[LDA] Na2CdGeSeS3 (Cm) (remark: doubtful: it includes the strain energy of another functional's geometry): mixing enthalpy with respect to I-42m Na₂CdGeSe₄ and I-42m Na₂CdGeS₄ = 3.820 meV per atom